DFT results

- Tc2O3F2 (P-1): r2SCAN calculated least direct gap 1.06 eV
- C8H6ClN3O2S4 (P-1): r2SCAN with spin–orbit coupling valence spin splitting 0.00 meV, valence spin splitting coefficient α 0.00 eV Å, conduction spin splitting 0.00 meV, conduction spin splitting coefficient α 0.00 eV Å
- MoMn2P (molybdenum manganese phosphide) (Cmcm): r2SCAN mean Bader basin volume (Mo) 15.3 Å³, mean Bader basin volume (Mn) 10.7 Å³, mean Bader basin volume (P) 14.8 Å³
- Cu3NbTe3S (R3m): HSE06 calculated least direct gap 2.15 eV, calculated band gap with spin-orbit coupling 1.39 eV, calculated least direct gap with spin-orbit coupling 2.13 eV
- SrRu2Ge2B (P4/mmm): r2SCAN reflectance (450 nm) 41 %, reflectance (550 nm) 38 %, reflectance (633 nm) 44 %, reflectance (650 nm) 45 %
- BaCu4Te3 (barium copper telluride) (Cmcm): r2SCAN electrons per atom (filled shells, Te 5p) 5.0, band centre from the valence band top (filled shells, Te 5p) -3.60 eV
- ScTi2Cu4 intermetallic (I4/mmm): r2SCAN (remark: metallic, and in good metals electrons carry most of the heat) bulk over shear modulus 2.31, longitudinal sound speed 5.64 km/s, transverse sound speed 2.96 km/s, mean sound speed 3.31 km/s, Debye temperature 405 K, minimum lattice thermal conductivity 1.1 W/(m K)
- sodalite-type Li4Ga3Si3O12Cl: r2SCAN electrons per atom (filled shells, O 2p) 5.1, band centre from the valence band top (filled shells, O 2p) -2.03 eV, electrons per atom (filled shells, Cl 3p) 5.7, band centre from the valence band top (filled shells, Cl 3p) -0.11 eV
- V2FeCo9 intermetallic (P4/mmm): r2SCAN unscreened plasma energy of free electrons 3.85 eV, least unscreened plasma energy over polarisations 3.31 eV, lowest plasmon 12.18 eV, plasmonic quality −ε1/ε2 at 633 nm 0.29, sunlight absorbed by an opaque piece 33 %, daylight through a 10 nm film 14 %
- LiBaLuO3 (Cmcm): r2SCAN hole mass (along c) 2.4 m_e, hole mass (along a) 2.4 m_e, hole mass (along b) 3.3 m_e
- YMgInTe3 (yttrium magnesium indium telluride) (Cmcm): r2SCAN with spin–orbit coupling valence spin splitting 0.00 meV, valence spin splitting coefficient α 0.00 eV Å, conduction spin splitting 0.00 meV, conduction spin splitting coefficient α 0.00 eV Å
- Ni4Cu2Si7 (C2/m): r2SCAN bulk modulus 163 GPa